Computed values

InIrY4 (F-43m) was studied in DFT (r2SCAN), where its 1D u_rms(Y) at 298 K equals 0.098 Å, its 1D u_rms(Ir) at 298 K equals 0.095 Å and its 1D u_rms(In) at 298 K equals 0.097 Å.

Within DFT (r2SCAN), Al3RuSc4 (P4/mmm) is found to have a 1D u_rms(Sc) at 298 K of 0.081 Å, a 1D u_rms(Ru) at 298 K of 0.072 Å and a 1D u_rms(Al) at 298 K of 0.094 Å.

Within DFT (r2SCAN), Heusler SnCuRh2 (Fm-3m) is found to have a 1D u_rms(Rh) at 298 K of 0.071 Å, a 1D u_rms(Cu) at 298 K of 0.076 Å and a 1D u_rms(Sn) at 298 K of 0.068 Å.

ScKH2As2O8 (C2/c) was studied in DFT (r2SCAN), where its 1D u_rms(K) at 298 K equals 0.173 Å, its 1D u_rms(Sc) at 298 K equals 0.085 Å, its 1D u_rms(H) at 298 K equals 0.177 Å, its 1D u_rms(As) at 298 K equals 0.092 Å and its 1D u_rms(O) at 298 K equals 0.129 Å.

Sc5Sb3S (P63/mcm) was studied in DFT (r2SCAN), where its 1D u_rms(Sc) at 298 K equals 0.086 Å, its 1D u_rms(Sb) at 298 K equals 0.080 Å and its 1D u_rms(S) at 298 K equals 0.079 Å.

Within r2SCAN+rVV10, Ba2Sb (I4/mmm) is found to have a 1D u_rms(Ba) at 298 K of 0.140 Å and a 1D u_rms(Sb) at 298 K of 0.117 Å.

Within DFT (r2SCAN), CaZn2(O2)(PO4)2 (C2/c) is found to have a 1D u_rms(Ca) at 298 K of 0.105 Å, a 1D u_rms(Zn) at 298 K of 0.106 Å, a 1D u_rms(P) at 298 K of 0.092 Å and a 1D u_rms(O) at 298 K of 0.157 Å.

Within DFT (r2SCAN), NiCr2S4 (C2/m) is found to have a 1D u_rms(Ni) at 298 K of 0.087 Å, a 1D u_rms(Cr) at 298 K of 0.073 Å and a 1D u_rms(S) at 298 K of 0.076 Å.

Bi2O2(SO4) (C2/c) was studied in DFT (r2SCAN), where its 1D u_rms(Bi) at 298 K equals 0.088 Å, its 1D u_rms(S) at 298 K equals 0.080 Å and its 1D u_rms(O) at 298 K equals 0.111 Å.

Within r2SCAN+rVV10, In2YLaSe4 (P2/m) is found to have a 1D u_rms(La) at 298 K of 0.103 Å, a 1D u_rms(Y) at 298 K of 0.098 Å, a 1D u_rms(In) at 298 K of 0.182 Å and a 1D u_rms(Se) at 298 K of 0.108 Å.

ordered Sn0.5Ge0.5O2 (Cmmm) was studied in DFT (r2SCAN), where its 1D u_rms(Sn) at 298 K equals 0.052 Å, its 1D u_rms(Ge) at 298 K equals 0.054 Å and its 1D u_rms(O) at 298 K equals 0.069 Å.

Mg4TeSe2S (P-4m2) was studied in r2SCAN+rVV10, where its 1D u_rms(Mg) at 298 K equals 0.125 Å, its 1D u_rms(Te) at 298 K equals 0.123 Å, its 1D u_rms(Se) at 298 K equals 0.115 Å and its 1D u_rms(S) at 298 K equals 0.110 Å.